DFT results

crystal & space group & system & method & remark & result \\
\hline
Sn-doped Rh(110) (one substitutional dopant, site 4.0 Å below the surface) & - & - & RPBE on rescaled rev-vdW-DF2 geometries & the same calculation in rev-vdW-DF2 missed its lab check on pure metals; reference state: run without spin, though it may be magnetic & solute segregation energy (zero at the corresponding site 5.2 Å deep, negative where this site is more stable) -0.08 eV \\
α-alumina & R$\bar{3}$c & Ba$_\text{Al}$ defect & DD-RSH-CAM & a lower state may be missing; the host's gap may be too wide; this method missed its lab check & double donor level (2+/1+) above E$_{v}$ 2.05 eV; double donor level (2+/1+) below E$_{c}$ 7.93 eV; donor level (1+/0) above E$_{v}$ 2.55 eV; donor level (1+/0) below E$_{c}$ 7.43 eV; acceptor level (0/1-) above E$_{v}$ 2.91 eV; acceptor level (0/1-) below E$_{c}$ 7.07 eV \\